Simulation summary

Crystal & Space group & Case & Method & Result \\
\hline
Mn4Ni5PdCu2 & I4mm & - & N12 & net moment 1.45 μB per atom \\
ZrTiCoPd (110) & P4mm & thickness t = 6.3 Å & DFT-HSE06 & calculated band gap 0.00 eV \\